Calculated properties

In experiments on Cs2SnBr3I3 (cubic, Fm-3m), the band gap is 1.43 eV. Calculations on Cs2SnBr3I3 (R3m) with r2SCAN yield a calculated direct gap E_g,dir of 0.947 eV. Calculations on α-NaS with LDA yield a calculated direct gap E_g,dir of 1.615 eV. Calculations on tetragonal KNbO3 (+2.4% uniaxial strain along [100]) with PBE yield an E_strained − E_unstrained of 6.340 meV atom⁻¹ and a tension-positive uniaxial stress of 6.337 GPa. Calculations on GeSi5N8 (Pm) (+2.4% biaxial strain in the (010) plane) with GFN1-xTB (tight binding) yield a calculated band gap E_g of 3.24 eV.